DFT results

amorphous SiO2 of low density, one HF molecule, at one cell's bottleneck, in a ring of 11 Si and 11 O atoms, centred 2.77 Å from the nearest atom of the undisturbed glass, closest contact H to O 1.93 Å, at the transition state by r²SCAN+rVV10 (remark: the glass is a bond-switching model; one of the path's saddles is unconfirmed, so the barrier may be too low; a lower path may be missing) → maximum guest harmonic frequency in the frozen-host approximation 3880 cm^-1, guest harm. vib. freq. (2nd highest, glass fixed) 540 cm^-1, guest harm. vib. freq. (3rd highest, glass fixed) 350 cm^-1, 4th highest harmonic frequency of the guest (host atoms fixed) 110 cm^-1, 5th highest harmonic frequency of the guest (host atoms fixed) 90 cm^-1
porous organosilicate glass (SiCOH) with two methyl groups to three Si (modelled as Si27C18O45H54), one Xe atom, at one cell's bottleneck, centred 2.98 Å from the nearest atom of the undisturbed glass, closest contact Xe to H 3.35 Å, at the transition state by r²SCAN+rVV10 (remark: the glass is a bond-switching model) → maximum guest harmonic frequency in the frozen-host approximation 30 cm^-1, guest harm. vib. freq. (2nd highest, glass fixed) 20 cm^-1